{"formula": "L11 NiCu", "xc": "WC", "atomic volume [A^3/atom]": 10.7}
{"formula": "γ-MoC", "xc": "PET-OMat-S (machine-learned potential)", "atomic volume [A^3/atom]": 10.4}